Computed values

Crystal, Symmetry, Functional, Result
BaCa2Ir, Cmcm, r²SCAN+rVV10, magnitude of the Ca quadrupole coupling constant 1.87 MHz; highest nuclear quadrupole resonance frequency of calcium 0.400 MHz
ZnBi2O6, P42/mnm, DFT (r2SCAN), magnitude of the Zn quadrupole coupling constant 5.07 MHz; highest nuclear quadrupole resonance frequency of zinc 1.48 MHz